Calculated properties

Q: What does HSE06 hybrid DFT give for a germanium interstitial (Geᵢ) in Si (N↑ − N↓ equivalent to 0 μB at q = +2 and 1 μB at q = +1) (remark: one charge is never the lowest (negative U); from an extrapolated curve; such values missed their lab check)?
A: The relaxation energy in charge state +1, from the equilibrium geometry of charge state +2 is 0.15 eV and the Huang–Rhys S of the final charge state +1 after a vertical transition at the geometry of charge state +2 is 13.